Computed values

We ran r2SCAN+rVV10 on cubic LaN (100) on a cubic SrTiO3 (100) substrate, lattice match 3 and found that its work of interfacial separation is 2.25 J/m², its shortest distance across the interface is 1.92 Å and its potential step due to the interface dipole is -2.20 eV.
We ran r2SCAN+rVV10 on TiN(001) on SiO2(100) (rutile structure) (remark: this method failed a lab check: a work of adhesion's change between two substrates) and found that its work of separation (WoS) is 0.420 J/m², its work of adhesion (capped at twice the metal surface energy) is 0.420 J/m² and its contact angle θ is 140 deg.
When hexagonal C (0001) on a hexagonal ZrB2 (11-20) substrate is calculated with r2SCAN+rVV10, the work of interfacial separation is 0.650 J/m², the shortest distance across the interface is 2.71 Å and the contact potential difference V_CPD is 0.233 eV.
We ran r2SCAN+rVV10 on rhombohedral RbLaS2 (0001) on a rhombohedral Al2O3 (0001) substrate, lattice match 2 and found that its work of interfacial separation is 0.528 J/m², its shortest distance across the interface is 2.44 Å and its potential step due to the interface dipole is -2.77 eV.
When I4/mmm Sr4As2O(001) on Pm-3m RbGeI3(110) is calculated with r2SCAN+rVV10, the work of interfacial separation is 0.267 J/m², the shortest distance across the interface is 3.25 Å and the potential step due to the interface dipole is -0.772 eV.
When hexagonal Ti (0001) on a tetragonal YPO4 (110) substrate is calculated with r2SCAN+rVV10 (remark: this method failed a lab check: work of separation), the work of interfacial separation is 1.84 J/m².
When Cmcm InVO4(010) on C2/c Y2GeO5(20-1) is calculated with r2SCAN+rVV10, the work of interfacial separation is 1.25 J/m², the shortest distance across the interface is 1.81 Å and the potential step due to the interface dipole is 1.02 eV.
When tetragonal CdZnTe2 (100) [zincblende (110)] on a cubic GaN (110) substrate is calculated with r2SCAN+rVV10, the work of interfacial separation is 0.989 J/m², the shortest distance across the interface is 2.02 Å and the potential step due to the interface dipole is 0.0595 eV.
When α-CaF2 (110) on a cubic pyrochlore Ca2Ta2O7 (110) substrate is calculated with r2SCAN+rVV10, the work of interfacial separation is 1.03 J/m², the shortest distance across the interface is 2.10 Å and the potential step due to the interface dipole is -0.966 eV.
We ran r2SCAN+rVV10 on Pnma Ni2Si(100) on P63/mmc Ru(10-11) and found that its work of interfacial separation is 4.58 J/m², its shortest distance across the interface is 2.28 Å and its contact potential difference V_CPD is -0.410 eV.
When cubic LiBr (110) on a half-Heusler TmNiSb (110) substrate is calculated with r2SCAN+rVV10, the work of interfacial separation is 0.583 J/m², the shortest distance across the interface is 2.54 Å and the potential step due to the interface dipole is -0.867 eV.
When P-3m1 MgBr2(0001) on F-43m BAs(110) is calculated with r2SCAN+rVV10, the work of interfacial separation is 0.208 J/m², the shortest distance across the interface is 3.69 Å and the potential step due to the interface dipole is -0.125 eV.